Computed values

1. TiSiC₂ [No. 160], (112̄0) surface plane, 6.3 Å film: DFT-HSE06 computed energy band gap 1.6 eV
2. tetragonal tungsten silicide: AM05 (remark: doubtful) density of states within about 0.2 eV of the Fermi energy 0.085 states/eV per atom